Simulation summary

(C2H10N2)Br2 (space group C2/m) by the Bethe-Salpeter equation for an X-ray absorption spectrum (on r²SCAN's bands) => X-ray absorption cross section at the first maximum of the nitrogen K edge from the Bethe–Salpeter equation 8.16 Mb